Computed values

formula  symmetry  theory  volume [Å3/atom]
InAl3Sb2As2  R3m  HSE06  27.3